{"formula": "second transition state in the aqueous cleavage of the Si-C bond of Si(OH)3-CF3 (a cluster model of a low-k film, as made or after a plasma) by OH⁻", "case": "3 further explicit waters, etchant at 1 mol/L, associative path; at this point: Si-C breaks and H transfer", "xc": "ωB97M-V/SMD//B3LYP-D4", "WBI(Si–C_leaving)": 0.17, "net atomic charge of the silicon centre from intrinsic atomic orbitals [e]": 1.88, "leaving C atom charge (IAO) [e]": 0.36}
{"formula": "β-Si3N4(0001) with 6.0 NH2 and 6.0 NH per nm²", "case": "gain peak (mostly the N-H stretch of hydrogen-bonded NH bonded to two Si) in the infrared difference spectrum (after less before, reacting groups only, field normal to the surface, 20 cm-1 line width) of the step N-H* + HfBr4 → N-HfBr3* + HBr, 1.5 nm² cell", "xc": "r²SCAN+rVV10", "remark": "such values missed their lab check in r2SCAN+rVV10; the product may have lower forms", "harmonic normal-mode frequency [cm⁻¹]": 3105}